Simulation summary

formula  case  theory  remark  result
alpha-alumina  Ge–vacancy complex (Ge_Al–V_Al), charge 0, spin 1, about C1 symmetry, nucleus: Al with 6 O at 1.79 to 2.04 Å, 1.94 Å from the atom with the most spin, mean of 2 alike  r2SCAN on HSE06 geometries  the ground state is unsure  quadrupole coupling eQVzz/h of ²⁷Al -2.42 MHz; net spin on the atom (in its Voronoi cell) -0.006 electrons
Ni at the coincidence interface of Cu(111) with cubic (3C) SiC(111) terminated by Si  solute on an Cu site 1.0 Å from the interface, one per 0.72 nm², 13:9 cell match, 13.9° rotation, SiC strain -1.4% and -1.4%  r²SCAN  not checked against measurements; an idealized interface, with no sites tried inside the SiC  segregation energy from a substitutional site in bulk Cu (negative if bound) -0.17 eV